When Ni(Me-amd)2 adsorbed on Al/Ni-terminated NiAl(110) precovered with 12.2 Al per nm² (1.64 nm² cell, Me-amd: N,N'-dimethylacetamidinate) is calculated with rev-vdW-DF2 (remark: this method missed its lab check on clean surfaces; the surface itself rearranges; an adsorbed state may be short-lived), the adsorption energy (negative if bound) is -4.80 eV and the change in adsorption energy from the clean surface (positive if weaker) is -1.47 eV. When an O atom (bonded to 1 In, 1 Ga and 1 Zn at 1.86 to 2.07 Å) in amorphous In-Ga-Zn-O (In:Ga:Zn = 1:1:2) (undefected host, quenched structure no. 7) is calculated with r2SCAN with semicore states (remark: such values missed their lab check; a learned potential made the glass), the quadrupole coupling C_Q of ¹⁷O is 3.27 MHz.